Simulation summary

| Compound | Case | Theory | Remark | Result |
|---|---|---|---|---|
| a-InGaZnO₄ (6.9 OH/nm²) | F atom (in F5W; bonded to W; accepting an H bond from O; one of 4 alike) of the adsorbed product of the step O-H* + WF6 → O-WF5* + HF, coverage 0.86 per nm² | r2SCAN ΔSCF on r2SCAN+rVV10 geometries | not checked against measurements; one small patch, and a learned potential made the glass; the surface is metastable, as it has a lower form; the product may have lower forms | F 1s core-level shift (CLS) from the line of F bound to W in gas-phase WF₆ -3.43 eV; initial-state F 1s chemical shift referenced to W-bonded F in the free WF₆ molecule -2.17 eV; screening contribution to the F 1s binding energy shift with respect to F bound to W in gaseous WF₆ -1.26 eV |
| SiMe3(NMe2) adsorbed on amorphous Si2N2O with 1.7 NH2, 3.4 OH and 3.4 NH per nm² | coverage 0.85 per nm², intact | ωB97M-V//r2SCAN+rVV10 | not checked against measurements; one small patch, and a learned potential made the glass; the surface is metastable, as it has a lower form | adsorption energy (negative if bound) -0.83 eV |
| CoSi₂(111) (bare, Si-Co-Si termination) | C atom (in C4F5; bonded to F and 2 C) of reacted hexafluorobutadiene (split into C4F5 (on Co and Si) and F (on Si)), coverage 0.91 per nm² | r2SCAN on r2SCAN+rVV10 geometries | other products may be lower | ground-state Bader charge of C 0.37 e; Bader charge of C with the core hole (hole charge included) -0.52 e; increase in the adsorbate's Bader electron population with the core hole (an overestimate of the charge transfer) 0.77 |
| substitutional O (Si site, 2.6 Å deep) in Si-terminated RhSi(011) (MnP prototype) | axes b < a < c, O relaxes off the site | BEEF-vdW on rescaled rev-vdW-DF2 geometries | the same calculation in rev-vdW-DF2 missed its lab check on pure metals | substitution energy of O for Si (O referenced to gas-phase H₂O minus H₂, Si to solid Si) 3.96 eV; segregation energy ΔE_seg referenced to a like site 4.2 Å beneath the surface (negative values favour this site) 0.24 eV |
| amorphous SiO2 with 4.1 OH per nm² | reaction O-H* + Hf(OiPr)4 → O-Hf(OiPr)3* + iPrOH (Hf(OiPr)4 = tetraisopropoxohafnium) at a full inhibitor layer of (dimethylamino)trimethylsilane (bound by SiMe3(NMe2) + H* → SiC3H9* + C2H7N; 2.8 per nm²), 1.45 nm² cell, gas at 10 Pa | transition-state theory on rev-vdW-DF2//r2SCAN+rVV10 | not checked against measurements; one patch of a glass that a learned potential made; the slab has a lower form; with estimated vibrations | lg(r_net / s⁻¹) per site, competing pathways excluded, T = 150 °C -15.8; lg(r_net / s⁻¹) per site, competing pathways excluded, T = 250 °C -14.1; lg(r_net / s⁻¹) per site, competing pathways excluded, T = 350 °C -12.8 |
| an adlayer of EtCp on Al-terminated RuAl(100) | 1.61 nm² cell | rev-vdW-DF2 | - | work function for an areal density of 2.5 adsorbates per nm² 3.54 eV; average QTAIM (Bader) charge per adsorbate at 2.5 nm⁻² -0.79 e; work function for an areal density of 3.1 adsorbates per nm² 3.73 eV; average QTAIM (Bader) charge per adsorbate at 3.1 nm⁻² -0.78 e; work function for an areal density of 4.3 adsorbates per nm² 4.06 eV; average QTAIM (Bader) charge per adsorbate at 4.3 nm⁻² -0.76 e |
| uncovered (0001) face of ruthenium | C atom (in C2H5Zn; bonded to 3 H and C) of the adsorbed product of the step ZnEt2 → ZnEt* + Et*, coverage 0.99 per nm² | r2SCAN on r2SCAN+rVV10 geometries | the product may have lower forms | ground-state Bader charge of C 0.01 e |
| the reaction W((CH3)3CN)2* → W((CH3)3CN)* + (CH3)3CN* on W(110) | - | harmonic transition-state theory on rev-vdW-DF2 | this method missed its lab check on barriers; a bond is so stretched that an adsorbate may be little more than its pieces; a ligand is bound by another atom than usual; no saddle, and the path may rise further | 300 °C reverse rate constant per site at unit coverages, log10(k/s⁻¹) 0.9 |
| hydroxyl-covered monoclinic ZrO₂(-111) with a bridging OH density of 4.5 × 10¹⁴ cm⁻² | surface Zr atom (bonded to 6 O, and to B of the adsorbate; 1.5 Å below the adsorbate-free surface's top heavy atom) beside reacted B2H6 (rearranged), coverage 0.75 per nm² | PBEsol ΔSCF on r2SCAN+rVV10 geometries | its lab check passed, but had no case like this; its calibration, in a metal, may not carry over; other products may be lower; less sure for a transition metal in a compound | Zr 3d5/2 XPS peak position on a binding-energy scale zeroed at the adsorbate-free surface's vacuum level and calibrated with one measured line 186.05 eV |
| fluorinated β-Ga2O3(010), with 11.6 F per nm² | ligand transfer F* + AlCl(CH3)2 → Cl* + AlF(CH3)2, which hands Cl to a top Ga atom (originally bonded to 3 F and 2 O; already with 2 Cl in place of as many F), 1.37 nm² cell | rev-vdW-DF2//r2SCAN+rVV10 | r2SCAN+rVV10 missed its lab check on barriers; a higher saddle may lie on the way; the surface is metastable, as it has a lower form | energy barrier from the adsorbed state 0.75 eV; transition-state energy relative to the separated reactants -1.14 eV |
| uncovered (111) face of copper | F atom (bonded to C; one of 3 alike) of intact adsorbed CF3, coverage 1.14 per nm² | r2SCAN on r2SCAN+rVV10 geometries | - | ground-state Bader charge of F -0.69 e; Bader charge of F with the core hole (hole charge included) 0.02 e; increase in the adsorbate's Bader electron population with the core hole (an overestimate of the charge transfer) 0.41 |
| gas-phase reaction AlH(CH3)Cl → Al(CH2)Cl + H2 | - | optB88-vdW//PBE0-D3(BJ) | the same calculation in ωB97M-V missed its lab check on main-group barriers | activation enthalpy at 298 K (one step) 280.5 kJ mol⁻¹ |
| extra Rh atom in fluorosilicate glass (SiOF) with 7% F | mean over cells' lowest sites | PBEsol on r2SCAN geometries | not checked against measurements; the glass is a bond-switching model | E(2+/+) - E_VBM 0.95 eV; E(+/0) - E_VBM 2.74 eV; acceptor ionization energy (0/-) 3.90 eV |
| the gas-phase dissociative electron attachment e⁻ + PbOCl → PbCl⁻ + O | - | B2GP-PLYP-D3(BJ)//ωB97X-D3(BJ) | not checked against measurements | thermochemical onset at 0 K 1.38 eV |
| the reaction RhCl(PF3)2* + Al* → Rh(PF3)2* + AlCl* on Al/Rh-terminated RhAl(110) | - | r2SCAN+rVV10//rev-vdW-DF2 | the same calculation in rev-vdW-DF2 missed its lab check | E_act vs. separately adsorbed reactants 0.24 eV |
| amorphous HfO2 with 6.7 OH per nm² | reaction O-H* + ZrCl4 → O-ZrCl3* + HCl, 1.19 nm² cell, gas at 10 Pa | transition-state theory on HSE06-D3(BJ)//r2SCAN+rVV10 | r2SCAN+rVV10 missed its lab check on sticking probabilities; one patch of a glass that a learned potential made; with estimated vibrations | lg of the reactive collision probability at the surface at 250 °C 0.0 |
| gas-phase reaction Ir(EtCp)(chd) → Ir(EtCp) + chd | chd: 1,3-cyclohexadiene | ωB97M(2)//PBE0-D3(BJ) | not checked against measurements | reaction enthalpy at 298 K 496.9 kJ mol⁻¹ |
| amorphous SiBCN with 8 at.% H (Si₂₈B₂₄N₅₄C₈H₁₀ model) | reaction Si-C + HF → Si-F + H-C of one molecule with one Si-C bond, at one 1.9 Å bond picked for a low transition state, with the attacked Si bonded to 3 N and 1 C, and the leaving C to 2 B and 2 Si at angles of 91°, 109° and 118° to the bond | r2SCAN on r2SCAN+rVV10 geometries | the same calculation in r2SCAN+rVV10 missed its lab check on reaction energies; the glass is a bond-switching model; this glass's gap and easiest reactions may be those of defects; the molecule splits at another bond first; the attacked bond doesn't fully break | energy of reaction from the separated gas molecule and glass, negative when energetically favored 0.08 eV |
| silicon (111) surface with one Si–H bond per top-layer atom | reaction Si-H* + GaMe3 → Si-GaMe2* + CH4 (ligand exchange on a hydrogen-ended surface), 1.15 nm² cell | transition-state theory on HSE06-D3(BJ)//r2SCAN+rVV10 with a ωB97M-V cluster correction | not checked against measurements | log10 of the first-order rate constant in s⁻¹ for barrier crossing from the adsorbed state at 300 °C -1.2; log10 of the first-order rate constant in s⁻¹ for barrier crossing from the adsorbed state at 400 °C 0.7 |
| gaseous AlMeI2 | name: diiodo(methyl)aluminium | ωB97X-D3(BJ) | - | r(Al-C) 1.932 Å; center-to-ligand Al-I separation 2.445 Å; smallest C–Al–I bond angle 121 degrees; maximum bond angle θ(C-Al-I) 122 degrees; θ(I–Al–I) 117 degrees |
| product complex of the gas-phase reaction Hf(CH3)2Cp2 + Si(OH)(OSiH3)3 → Hf(CH3)Cp2(OH) + Si(CH3)(OSiH3)3 | singlet; second reactant: a molecular model of a lone silanol; surface modeled: silica | ωB97X-D3(BJ) | - | interatomic distance R(Hf-C) for the bond cleaved during the reaction 4.29 Å; Mayer bond order for the hafnium–carbon bond that undergoes cleavage in the reaction 0.00; interatomic distance R(Si-O) for the bond cleaved during the reaction 3.21 Å; Mayer bond order for the silicon–oxygen bond that undergoes cleavage in the reaction 0.05; distance between the Hf and O atoms that become bonded in the reaction 1.99 Å; MBO of the Hf–O bond that forms in the reaction 1.03 |
| clean TiN(100) | (cyclopentadienyl)indium adsorbed, 1.16 nm² cell, gas at 10 Pa | transition-state theory on rev-vdW-DF2//r2SCAN+rVV10 | not checked against measurements; its electronic state is in doubt | log10(equilibrium coverage) of the molecularly adsorbed species at 250 °C, as a fraction of sites and with reactions neglected -6.4 |
| second transition state in the aqueous cleavage of the Si-N bond of Si(NH2)2F-NHSiH3 (a cluster model of silicon nitride) by acid hydrolysis with H3O⁺ | 1 further explicit water, etchant at 1 mol/L, associative path; at this point: 2 H transfers | ωB97M-V/SMD//B3LYP-D4 | - | Wiberg bond order between the central Si and the leaving N 0.82; net atomic charge of the silicon centre from intrinsic atomic orbitals 1.81 e; net atomic charge of the leaving N from IAO population analysis -1.17 e |
| dissociative attachment (e + TaF → Ta⁻ + F, gas phase) | - | B2GP-PLYP-D3(BJ)//ωB97X-D3(BJ) | not checked against measurements; includes a large, rough spin-orbit shift; spin-contaminated; an atom's spin-orbit lowering may be too small | thermochemical onset at 0 K 6.08 eV |